Computed values

Q: What does r2SCAN+U give for Al2Ti7O15 (space group C2/m)?
A: The nearest neighbours (Al–O) is 1.75 Å and the nearest neighbours (Ti–O) is 1.85 Å.

Q: What does r2SCAN+rVV10 give for tetragonal WNi2Se4 (space group I-42m, #121) (temperature: 300 K)?
A: The median free path (heat carriers) is 33 nm, the median speed (heat carriers) is 1.5 km/s and the median lifetime (heat carriers) is 18 ps.